DFT results

1. amorphous form of Ga2O3, Ga atom (neighbours O at 1.87, 1.90, 1.91, 1.96 and 1.99 Å; nearest metal Ga at 2.88 Å), quenched, defect-free, sample ID 2: LAK ΔSCF on r2SCAN geometries (remark: not checked against measurements; a learned potential made the glass) Ga 2p core-level binding energy shift relative to the Ga average in the defect-free film -0.06 eV
2. amorphous form of InGaZnO4, Ga atom (neighbours O at 1.91, 1.93, 2.05, 2.07 and 2.13 Å; H at 1.62 Å; nearest metal In at 2.97 Å; 1.62 Å from the defect) at an O vacancy holding one H (charge -1; as H on metal; the missing O was bonded to 3 In and 1 Ga; nearest metals In at 1.6 Å, In at 1.8 Å, In at 2.2 Å, Zn at 3.5 Å and Ga at 3.6 Å): LAK ΔSCF on r2SCAN geometries (remark: not checked against measurements; a learned potential made the glass; metals trap two of the electrons, and in HSE06 such forms are almost never as stable as charge +1; without the cell's charged background, about 0.2 eV higher per unit of positive charge) Ga 2p core-level binding energy shift relative to the Ga average in the defect-free film -0.40 eV
3. wurtzite GaN [P63mc], In on Ga's site, charge 0, atom: Ga with 4 N at 1.94 to 1.97 Å, 5.2 Å from the defect: r2SCAN ΔSCF (remark: such values missed their lab check, which had only other elements) change in gallium 2p binding energy from its perfect-crystal value 0.04 eV, Ga 2p initial-state CLS vs. defect-free bulk 0.05 eV, core-hole screening component of the gallium 2p XPS chemical shift vs. the defect-free crystal -0.01 eV
4. amorphous In-Ga oxide (In:Ga = 1:5), Ga atom (neighbours O at 1.80, 1.83, 1.93 and 1.96 Å; nearest metal Ga at 2.91 Å; 2.04 Å from the defect) at an O vacancy (charge +2; the missing O was bonded to 3 Ga; nearest metals Ga at 2.0 Å, Ga at 2.2 Å, Ga at 2.3 Å, Ga at 3.2 Å and Ga at 3.9 Å): LAK ΔSCF on r2SCAN geometries (remark: not checked against measurements; a learned potential made the glass; without the cell's charged background, about 0.2 eV higher per unit of positive charge) Ga 2p core-level binding energy shift relative to the Ga average in the defect-free film 0.61 eV